First-principles data

Zr5TaSi4 [P4/m], (130) surface / r²SCAN / specific surface energy: 2.3 J/m²